* Ba2CrFO3 (100) surface (space group P4/nmm, #129), 7.9 Å film: HSE06 largest spin moment on one atom 2.518 μB
* GeHf3O8 (space group I-42m, #121), In substitutional on Hf (InHf) (8-fold site), 1 in 12: r2SCAN net spin moment of the cell 0.941 μB, largest spin moment on one atom 0.075 μB
* AlAs3BGa (space group Imm2, #44): r2SCAN volume 19.6 Å³ per atom
* CuMg3Y2 (space group R-3m, #166), Fe substitutional on Cu (FeCu), 1 in 4: PBEsol+DMFT largest lasting moment of a d shell in the paramagnet 2.476 μB, largest instantaneous moment of a d shell 2.663 μB
* Cd4Mg2S4SeTe (space group Cm, #8): PBEsol+D3(BJ) (remark: doubtful: it includes the strain energy of another functional's geometry) energy of mixing from Mg2Cd4Se5Te and Mg2Cd4S5Te in the Cm structure 0.918 meV/atom
* Rb2Cs2Au8AsP3 (space group C222): PBEsol (remark: doubtful) mean electron effective mass 0.27 electron masses
* Sc5Ga2Te (space group Fmmm), Zn substituting for Ga, 1 in 8: PBEsol substitution energy 0.72 eV
* Sn2S3Se (space group P-1), sheet, 2 layers: rVV10 cleavage energy 0.34 J/m²